crystal	system	theory	remark	binding energy (positive if bound) relative to 2 separate atoms of interstitial H 7.0 Å into the Si (Fermi level at the VBM of Si) [eV]	binding energy (positive if bound) relative to 2 separate atoms of interstitial H 7.0 Å into the Si (Fermi level at mid-gap of Si) [eV]	binding energy (positive if bound) relative to 2 separate atoms of interstitial H 7.0 Å into the Si (Fermi level at the CBM of Si) [eV]
regular Si-Si bond with added 2 H near the interface of SiO2 on Si(001) (model 2)	d<sub>int</sub> = 1.9 Å (in Si, from interface #1)	r²SCAN	one site in one model; the defect moves or rebonds away from this site; not checked against measurements	2.16	2.92	2.82